Within r²SCAN, Nb3Rh4Cu [Pmma, no. 51] is found to have a mean Bader basin volume V_Bader of Nb of 13.1 Å³, a mean Bader basin volume V_Bader of Rh of 17.0 Å³ and a mean Bader basin volume V_Bader of Cu of 11.9 Å³.
Within r²SCAN+U, Ag2Ni3(HPO4)(PO4)2 [Ima2] is found to have an electric field gradient Vzz at H of 2.60 ×10²¹ V/m², an asymmetry parameter η of the H EFG tensor of 0.24, an absolute value of the nuclear quadrupole coupling constant of hydrogen of 0.180 MHz and a highest nuclear quadrupole resonance frequency of hydrogen of 0.145 MHz.
Ca2PdInO6 [P2_1/c, no. 14] was studied in r²SCAN, where its elastic tensor component C44 equals 73.6 GPa, its elastic tensor component C55 equals 52.8 GPa, its elastic tensor component C66 equals 65.2 GPa, its elastic tensor component C15 equals -1.1 GPa, its elastic tensor component C25 equals 4.0 GPa and its elastic tensor component C35 equals -4.6 GPa.
LaMg4Pd [Pmma] was studied in r²SCAN, where its σ_abs/V for a small spherical nanoparticle in water at λ = 400–700 nm equals 23 μm²/μm³ and its σ_abs/V for a small spherical nanoparticle in water at λ = 700–1350 nm equals 4.6 μm²/μm³.
Within r²SCAN, K3Bi3SnO8 [R-3m, no. 166] is found to have a mn* parallel to the (001) plane of 0.39 m_e and a me*[001] of 2.1 m_e.
CuZnP2O7 [C2, no. 5] was studied in r²SCAN, where its me* equals 10.00 m_e.
Within r²SCAN+U, CoP4O12 [P-1, no. 2] is found to have an opposite-spin valence band edge below the VBM of 0.08 eV and an opposite-spin conduction band edge above the CBM of 0.39 eV.
Sr2Ir2Ga2B [C2/m, no. 12] was studied in r²SCAN, where its electric field gradient Vzz at Sr equals -2.74 ×10²¹ V/m², its asymmetry parameter η of the Sr EFG tensor equals 0.03, its absolute value of the nuclear quadrupole coupling constant of strontium equals 20.2 MHz, its highest nuclear quadrupole resonance frequency of strontium equals 3.36 MHz, its electric field gradient Vzz at Ga equals 8.96 ×10²¹ V/m² and its asymmetry parameter η of the Ga EFG tensor equals 0.86.
Nd4Mg3Co2 [P2/m, no. 10] was studied in r²SCAN, where its nearest-neighbour spacing d(Co–Co) equals 2.34 Å, its first-neighbor distance r(Nd–Co) equals 2.82 Å, its first-neighbor distance r(Mg–Co) equals 3.13 Å and its nearest-neighbour spacing d(Mg–Mg) equals 3.16 Å.
Within r²SCAN+rVV10, Cs2CePa2Se6 [C2/m] is found to have a Cs 5p orbital occupancy per atom of 6.0, an occupied Cs 5p band center relative to the Fermi level of -10.22 eV, a Ce 5d orbital occupancy per atom of 1.7, a Ce 4f orbital occupancy per atom of 1.2, an occupied Ce 4f band center relative to the Fermi level of -0.98 eV and a Pa 6d orbital occupancy per atom of 2.3.
Cs3Y3PuS8 [R-3m] was studied in r²SCAN+rVV10, where its opposite-spin valence band edge below the VBM equals 0.45 eV and its opposite-spin conduction band edge above the CBM equals 1.14 eV.
ZnNiTi(PO4)3 [R3c, no. 161] was studied in r²SCAN+U, where its Zn 3d orbital occupancy per atom equals 10, its occupied Zn 3d band center relative to the Fermi level equals -4.76 eV, its Ni 3d orbital occupancy per atom equals 8.0, its occupied Ni 3d band center relative to the Fermi level equals -3.04 eV, its Ti 3d orbital occupancy per atom equals 1.9 and its occupied Ti 3d band center relative to the Fermi level equals -4.50 eV.
Within r²SCAN, Mg6GaSi [Amm2, no. 38] is found to have an interband imaginary permittivity ε″ at 0.5 eV of 82, an interband imaginary permittivity ε″ at 0.75 eV of 58, an interband imaginary permittivity ε″ at 1 eV of 48, an interband imaginary permittivity ε″ at 1.25 eV of 46, an interband imaginary permittivity ε″ at 1.5 eV of 37 and an interband imaginary permittivity ε″ at 2 eV of 27.
MgPtAsO6 [P-31c, no. 163] was studied in r²SCAN, where its volume magnetization μ0M equals 0.12 T and its spin polarisation at the Fermi level equals -95 %.
Within r²SCAN+U, Mn(SO4)F [P-1, no. 2] is found to have a μ_F of 0.05 μB.
K2SrSnSe4 [I-42m, no. 121] was studied in r²SCAN+rVV10, where its energy above the convex hull equals 19 meV atom⁻¹, its energy of cohesion equals 3.62 eV per atom, its mass per unit volume equals 4.24 g/cc and its formation energy with SOC equals -1.365 eV per atom.